Y₄Cu₂Ga₅ (P2/m) by r2SCAN → plasma frequency 4.16 eV, rms Fermi velocity 4.60 ×10⁵ m/s, resistivity times mean free path 13.9 ×10⁻¹⁶ Ω m², lowest plasma frequency 3.07 eV, highest plasma frequency 5.26 eV, resistivity times mean free path along best axis 9.16 ×10⁻¹⁶ Ω m²